First-principles data

## TaTi2Sb (P4_2/mmc, No. 131), Hf atom occupying a Ta lattice site (HfTa), 1 in 8
DFT-HSE06 results
energy of substitution: 0.00 eV

## HgCd6Se3Te4 (Imm2, No. 44), S atom occupying a Te lattice site (STe) (site 1 of 4), 1 in 8
DFT-r2SCAN results
energy of substitution: -0.45 eV